Calculated properties

zirconium oxide (ZrO$_{2}$) in #29, ε = +2.4% along [001], all other strain components zero / PBEsol / energy relative to the unstrained structure: 6.949 meV/atom / uniaxial normal stress (compression negative): 8.755 GPa
lanthanum lutetium oxide (LaLuO$_{3}$) in #156, -1.6% [0001] uniaxial strain / SevenNet-l3i5+D3(BJ) (machine-learned potential) / energy relative to the unstrained structure: 1.255 meV/atom / uniaxial normal stress (compression negative): -1.742 GPa
ordered Zn$_{0.25}$Cd$_{0.75}$S in #8, +3% [001] uniaxial strain / PBE+D3(BJ) / energy relative to the unstrained structure: 3.405 meV/atom / uniaxial normal stress (compression negative): 1.548 GPa
lithium fluoride (LiF) in #225, -1% [001] uniaxial strain / PBE / energy relative to the unstrained structure: 0.346 meV/atom / uniaxial normal stress (compression negative): -0.924 GPa
ruthenium nickel germanide (RuNiGe$_{2}$) in #31, -3% (010) biaxial strain, out-of-plane dimension fixed / r2SCAN / energy relative to the unstrained structure: 32.99 meV/atom / average in-plane stress (tensile positive): -13.08 GPa
fluorite-type TbH$_{2}$, (111) plane strained biaxially by -2.25% / CHGNet 0.3.0 (machine-learned potential) (remark: not the ground state) / energy relative to the unstrained structure: 5.118 meV/atom / average in-plane stress (tensile positive): -3.339 GPa
hafnium niobium nitride (Hf$_{3}$Nb$_{5}$N$_{8}$) in #42, (001) plane strained biaxially by -1.5% / PBEsol / energy relative to the unstrained structure: 10.31 meV/atom / average in-plane stress (tensile positive): -10.22 GPa
ruthenium cobalt silicide (RuCo$_{4}$Si$_{10}$) in #139, (001) plane strained biaxially by +1% / PET-OMat-S (machine-learned potential) / energy relative to the unstrained structure: 1.475 meV/atom / average in-plane stress (tensile positive): 1.588 GPa
ordered KBr$_{0.5}$I$_{0.5}$ in #123, [100], [001] shear strain component = +6.75% / PBE / energy relative to the unstrained structure: 0.906 meV/atom / tangential stress: 0.121 GPa
SiGe in Pmma, -2.4% uniaxial strain along [001] / PBE / energy relative to the unstrained structure: 4.075 meV/atom / uniaxial normal stress (compression negative): -2.408 GPa
defect chalcopyrite CdAl2S4 in I-4, +1.2% biaxial strain in the (110) plane / PBEsol / energy relative to the unstrained structure: 1.460 meV/atom / average in-plane stress (tensile positive): 0.983 GPa
anatase TiO$_{2}$, (001) plane strained biaxially by +1% / PBEsol / energy relative to the unstrained structure: 1.902 meV/atom / average in-plane stress (tensile positive): 2.858 GPa
K2NiF4-type Ca2SiO4 in I4/mmm, +2% biaxial strain in the (110) plane / PBEsol / energy relative to the unstrained structure: 9.233 meV/atom / average in-plane stress (tensile positive): 7.087 GPa
Al$_{3}$P$_{2}$As in #156, (10$\bar{1}$0) plane strained biaxially by +2.25% / GFN1-xTB (tight binding) / energy relative to the unstrained structure: 8.363 meV/atom / average in-plane stress (tensile positive): 2.668 GPa
WMoAl10 in P312, -0.5% uniaxial strain along [11-20] / EAM (force field) / energy relative to the unstrained structure: 0.092 meV/atom / uniaxial normal stress (compression negative): -0.375 GPa
B2 LaHg, (001) plane strained biaxially by +3% / PBEsol+SOC (remark: doubtful) / energy relative to the unstrained structure: 5.188 meV/atom